{"formula": "GaOCl", "case": "freestanding sheet", "xc": "PBEsol", "computed energy gap [eV]": 1.32}